Simulation summary

Compound  Case  Method  Remark  ⁷¹Ga quadrupole coupling constant (C_Q) [MHz]
amorphous InGaZnO4 (cooled at 3 K/ps)  Ga atom (bonded to 4 O; 3.36 Å from the defect) at an O vacancy holding two H (charge +2; as one H on metal and a hydroxyl; the missing O was bonded to 1 In, 1 Ga and 1 Zn; nearest metals In at 2.0 Å, Ga at 2.0 Å, Zn at 2.5 Å, Zn at 2.9 Å and Ga at 2.9 Å)  LAK on r2SCAN geometries  such values missed their lab check; a learned potential made the glass  -10.8